{"formula": "4H-CSi", "sg": "P6_3mc", "case": "Pt on the Si site (Pt_Si), at a hexagonal (h) Si lattice site, total spin moment 3 μB in the -1 charge state and 2 μB in the -2 charge state", "xc": "HISS", "remark": "such values missed their lab check", "Franck–Condon shift dFC in charge state -1, from the geometry of charge state -2 [eV]": 0.28, "S (q = -1, from the q = -2 geometry)": 4.4, "effective phonon energy ħΩ in charge state -1, along the -1/-2 configuration coordinate [meV]": 53, "Franck–Condon shift dFC in charge state -2, from the geometry of charge state -1 [eV]": 0.28, "S (q = -2, from the q = -1 geometry)": 4.4, "effective phonon energy ħΩ in charge state -2, along the -1/-2 configuration coordinate [meV]": 54}
{"formula": "low quartz (O2Si)", "case": "Fe on the Si site (Fe_Si), N↑ − N↓ equivalent to 4 μB at q = 0 and 5 μB at q = -1, higher-lying local minimum at q = -1", "xc": "HISS", "remark": "such values missed their lab check", "Franck–Condon shift dFC in charge state 0, from the geometry of charge state -1 [eV]": 1.27, "S (q = 0, from the q = -1 geometry)": 33, "effective phonon energy ħΩ in charge state 0, along the 0/-1 configuration coordinate [meV]": 31, "Franck–Condon shift dFC in charge state -1, from the geometry of charge state 0 [eV]": 1.52, "S (q = -1, from the q = 0 geometry)": 38, "effective phonon energy ħΩ in charge state -1, along the 0/-1 configuration coordinate [meV]": 33}
{"formula": "beta-N4Si3", "case": "Rh on the Si site (Rh_Si), overall spin moment 2 μB when the defect charge is -1, 3 μB when it is -2", "xc": "DD-r2SCAN", "remark": "such values missed their lab check", "Franck–Condon shift dFC in charge state -1, from the geometry of charge state -2 [eV]": 0.81, "S (q = -1, from the q = -2 geometry)": 16, "effective phonon energy ħΩ in charge state -1, along the -1/-2 configuration coordinate [meV]": 42, "Franck–Condon shift dFC in charge state -2, from the geometry of charge state -1 [eV]": 0.90, "S (q = -2, from the q = -1 geometry)": 18, "effective phonon energy ħΩ in charge state -2, along the -1/-2 configuration coordinate [meV]": 43}
{"formula": "GaN", "case": "interstitial N (N_i), overall spin moment 1 μB when the defect charge is 0, 0 μB when it is -1", "xc": "HISS", "remark": "such values missed their lab check", "Franck–Condon shift dFC in charge state 0, from the geometry of charge state -1 [eV]": 0.79, "S (q = 0, from the q = -1 geometry)": 15, "effective phonon energy ħΩ in charge state 0, along the 0/-1 configuration coordinate [meV]": 47, "Franck–Condon shift dFC in charge state -1, from the geometry of charge state 0 [eV]": 0.77, "S (q = -1, from the q = 0 geometry)": 15, "effective phonon energy ħΩ in charge state -1, along the 0/-1 configuration coordinate [meV]": 46}
{"formula": "Si", "case": "As–vacancy pair (E center) (Vac_Si–As_Si), overall spin moment 0 μB when the defect charge is +1, 1 μB when it is 0", "xc": "HISS", "remark": "such values missed their lab check", "Franck–Condon shift dFC in charge state +1, from the geometry of charge state 0 [eV]": 0.18, "S (q = +1, from the q = 0 geometry)": 8.3, "effective phonon energy ħΩ in charge state +1, along the +1/0 configuration coordinate [meV]": 21, "Franck–Condon shift dFC in charge state 0, from the geometry of charge state +1 [eV]": 0.18, "S (q = 0, from the q = +1 geometry)": 8.1, "effective phonon energy ħΩ in charge state 0, along the +1/0 configuration coordinate [meV]": 22}
{"formula": "monoclinic HfO2", "sg": "P2_1/c", "case": "S on the O site (S_O), O site, CN = 3 (Hf), d_avg = 2.08 Å, M = 1 μB (q = +5), 0 μB (q = +4)", "xc": "DD-r2SCAN", "remark": "it has rearranged away from the named sites; one charge is never the lowest (negative U); the same atoms are lower as another defect; an unsure charge correction; such values missed their lab check", "Franck–Condon shift dFC in charge state +5, from the geometry of charge state +4 [eV]": 1.23, "S (q = +5, from the q = +4 geometry)": 30, "effective phonon energy ħΩ in charge state +5, along the +5/+4 configuration coordinate [meV]": 35, "Franck–Condon shift dFC in charge state +4, from the geometry of charge state +5 [eV]": 1.45, "S (q = +4, from the q = +5 geometry)": 52, "effective phonon energy ħΩ in charge state +4, along the +5/+4 configuration coordinate [meV]": 24}
{"formula": "monoclinic Ga2O3", "case": "As on the O site (As_O), O site with 3 Ga ligands, mean bond length 1.91 Å, net spin moment 0 μB when the charge is +3 and 1 μB when it is +2, metastable geometry at charge +3", "xc": "HSE06 hybrid DFT", "remark": "it has rearranged away from the named sites; one charge is never the lowest (negative U); such values missed their lab check", "Franck–Condon shift dFC in charge state +3, from the geometry of charge state +2 [eV]": 1.98, "S (q = +3, from the q = +2 geometry)": 41, "effective phonon energy ħΩ in charge state +3, along the +3/+2 configuration coordinate [meV]": 45, "effective phonon energy ħΩ in charge state +2, along the +3/+2 configuration coordinate [meV]": 27}
{"formula": "monoclinic O2Zr", "case": "S on the O site (S_O), O site, CN = 3 (Zr), d_avg = 2.09 Å, M = 0 μB (q = 0), 1 μB (q = -1)", "xc": "HSE06 hybrid DFT", "remark": "from an extrapolated curve; such values missed their lab check", "Franck–Condon shift dFC in charge state -1, from the geometry of charge state 0 [eV]": 0.63, "S (q = -1, from the q = 0 geometry)": 14}
{"formula": "alpha-Al2O3", "sg": "R-3c", "case": "H in an interstitial position (H_i), overall spin moment 0 μB when the defect charge is +1, 1 μB when it is 0", "xc": "DD-r2SCAN", "remark": "one charge is never the lowest (negative U); from an extrapolated curve; such values missed their lab check", "Franck–Condon shift dFC in charge state 0, from the geometry of charge state +1 [eV]": 4.61}